## La2SiO4Se (space group Pbcm), substitutional P impurity at the Si site
DD-RSH-CAM results
transition level (+/-) above E_v: 3.16 eV
transition level (+/-) below E_c: 1.25 eV